{"compound": "gas-phase conversion of ScCl3 to ScBrCl2 via protonolysis by HBr with release of HCl", "method": "ωB97X-D3(BJ)", "Sc-Cl distance (reacting bond in the first reactant) [Å]": 2.27, "Sc-Cl Mayer bond order (reacting bond in the first reactant)": 1.09, "Hirshfeld charge on the Sc in the first reactant [e]": 0.70, "H-Br distance (reacting bond in the second reactant) [Å]": 1.42, "H-Br Mayer bond order (reacting bond in the second reactant)": 0.99}
{"compound": "gaseous ScCl2(NEt2)⁻", "system": "doublet, anion of: dichloro(diethylamido)scandium", "method": "ωB97X-D3(BJ)", "Sc-Cl distance (center to ligand) [Å]": 2.417, "Sc-N distance [Å]": 2.051, "Cl-Sc-Cl angle [degrees]": 123, "smallest Cl-Sc-N angle [degrees]": 115, "largest Cl-Sc-N angle [degrees]": 122}
{"compound": "gaseous ScCl2(NHtBu)⁻", "system": "doublet, anion of: (tert-butylamido)dichloroscandium", "method": "ωB97X-D3(BJ)", "Sc-Cl distance (center to ligand) [Å]": 2.416, "Sc-N distance [Å]": 2.047, "Cl-Sc-Cl angle [degrees]": 126, "smallest Cl-Sc-N angle [degrees]": 112, "largest Cl-Sc-N angle [degrees]": 122}